Calculated properties

DFT (LDA) gives LiBaSH in #129 a hole mass (harmonic mean over directions) of 0.563 m_e, a shear modulus (Hill average) of 18.19 GPa, a Young's modulus (Hill average) of 47.06 GPa, an elastic constant C11 of 77.80 GPa and an elastic constant C12 of 61.83 GPa. mBJ predicts that Ti₂N₂O in #36 (remark: doubtful) has a hole mass (harmonic mean over directions) of 2.563 m_e. rVV10 predicts that Zr2S3Se in Pm has a hole mass (harmonic mean over directions) of 0.676 m_e, a shear modulus (Hill average) of 23.40 GPa, a Young's modulus (Hill average) of 58.10 GPa and a Poisson's ratio (Hill average) of 0.241. rVV10 gives MoGaOCl4 in C2 a hole mass (harmonic mean over directions) of 1.137 m_e and a largest spin moment on one atom of 0.455 μB.